Simulation summary

Task: estimate the harmonic transition-state theory on rev-vdW-DF2 result for the dissociation of adsorbed SiHI3 into adsorbed SiI3 and adsorbed H on the Si-terminated (021) surface of ZrSi2 (c < a < b setting) (remark: this method missed its lab check on barriers; the path may rise further; only an estimate, as no saddle converged).
Answer: log10 of the forward rate constant in s⁻¹ (200 °C) 11.1, log10 of the forward rate constant in s⁻¹ (300 °C) 11.3, log10 of the forward rate constant in s⁻¹ (400 °C) 11.5, log10 of the backward rate constant in s⁻¹ (300 °C, per site at unit coverages) -0.2 and log10 of the reaction probability per collision from the gas (300 °C) 0.0

Q: What does r²SCAN give for rhodium interstitial in amorphous Nb2O5 (mean over cells' lowest sites) (remark: not checked against measurements; a learned potential made the glass)?
A: The transition level above valence band (+3/+1) is 2.03 eV and the transition level above valence band (+1/-1) is 2.73 eV.

Q: What does r²SCAN give for boron in place of an copper atom in amorphous Cu50Ta50 (mean over sites) (remark: this method missed its lab check; a learned potential made the glass; only 1 site gave a value; sites were chosen for an easy hop of the host's atom)?
A: The activation energy of the vacancy hop relative to Cu's own (barrier difference less binding) is -0.20 eV.

Task: estimate the rev-vdW-DF2//r2SCAN+rVV10 result for acetic acid adsorbed on AlN(0001), with OH on three in four of the top Al atoms and H2O on the rest (coverage 1.00 per nm², intact) (remark: not checked against measurements; the slab has an unscreened polarization field; the surface is metastable, as it has a lower form; at best metastable, as a reacted form is lower in r2SCAN+rVV10).
Answer: adsorption energy (negative if bound) -0.85 eV

Task: estimate the transition-state theory on HSE06-D3(BJ)//r2SCAN+rVV10 result for the reaction O-H* + (O)2Ta(NMe2)3* → (O)3Ta(NMe2)2* + HNMe2 (later ligand exchange; following O-H* + Ta(NMe2)5 → O-Ta(NMe2)4* + HNMe2 and then O-H* + O-Ta(NMe2)4* → (O)2Ta(NMe2)3* + HNMe2; the grafted Ta is bonded to two O of the surface) on amorphous SiO2 surface with 4.1 OH groups per square nanometer (1.45 nm² cell) (remark: r2SCAN+rVV10 missed its lab check on barriers; a higher saddle may lie on the way; one patch of a glass that a learned potential made).
Answer: log10 of the rate constant of crossing the barrier in s⁻¹ (100 °C) 5.0, log10 of the rate constant of crossing the barrier in s⁻¹ (200 °C) 6.7, log10 of the rate constant of crossing the barrier in s⁻¹ (300 °C) 7.7 and log10 of the rate constant of crossing the barrier in s⁻¹ (400 °C) 8.5

Task: estimate the r²SCAN result for an O atom (bonded to 3 In and 1 Zn; 3.20 Å from the defect) at interstitial H (charge +1; as a hydroxyl; nearest metals Zn at 2.5 Å, Zn at 2.6 Å, In at 2.8 Å, In at 2.8 Å and In at 3.2 Å) in amorphous In-Ga-Zn oxide (In:Ga:Zn = 2:1:2) (remark: not checked against measurements; a learned potential made the glass; includes a lasting rearrangement of the glass; without the cell's charged background, about 0.2 eV higher per unit of positive charge; with the core hole its sign may differ).
Answer: initial-state O 1s binding-energy shift (relative to its element's mean in the defect-free film) 0.19 eV and initial-state O 1s binding-energy shift (relative to the same atom without the defect) 0.33 eV

Task: estimate the r2SCAN with HSE06 band edges result for a phosphorus interstitial defect (P_i) in B4C [Cm] (in the growth that favours it most, with chemical potentials relative to the elements of -1.33 eV for P) (remark: a lower state may be missing; not checked against measurements).
Answer: formation energy with Fermi level at valence band top (charge +1) 6.66 eV

Q: What does rev-vdW-DF2//r2SCAN+rVV10 give for the reaction Pd(NMe3)* + NMe3(g) → Pd(NMe3)2* at a top Pd atom (originally bonded to 4 Cl) on (110) surface of α-PdCl2 (1.55 nm² cell) (remark: not checked against measurements; a state may be metastable)?
A: The reaction energy of the ligand's uptake is -0.49 eV.